First-principles data

rev-vdW-DF2 predicts that H in a subsurface interstitial site below the N-terminated (10-11) face of TaN in the ε phase (most favorable subsurface site in the 2.15–4.3 Å depth range for the most weakly adsorbed atom at a coverage of 9.5 H atoms per nm² (8 per supercell), the rest left on the surface) has a vertical offset of H above the highest atoms of the clean substrate of -3.95 Å, a nearest-neighbor H–Ta distance of 1.94 Å, a nearest-neighbor H–N distance of 2.31 Å, a distance d_H–H to the nearest neighbouring H of the overlayer of 4.40 Å and a net charge on hydrogen (Bader partitioning) of -0.47 e.
rev-vdW-DF2 predicts that the saddle-point configuration for an inward H hop at the Mo(110) surface (the least strongly bound of 10.7 H/nm² adsorbed atoms (6 per cell), the others staying on the surface, on the path between its preferred site in the top 2.15 Å and its preferred site 2.15 to 4.3 Å below the surface) has a vertical offset of H above the highest atoms of the clean substrate of -2.11 Å, a nearest-neighbor H–Mo distance of 1.77 Å, a distance d_H–H to the nearest neighbouring H of the overlayer of 3.63 Å and a net charge on hydrogen (Bader partitioning) of -0.46 e.